PBEsol gives Zn substituting for Ga (site 3 of 4) in Ga7AlSb8 in Amm2 (1 in 14) (remark: doubtful) an energy of substitution of 0.26 eV. PET-MAD-S 1.6 (machine-learned potential) predicts that I at the Se position (ISe) (next to 3 Cd and 1 Hg) in Cd₄Hg₃S₅Se₂ in Cm, No. 8 (1 out of 6) has an energy of substitution of 0.07 eV.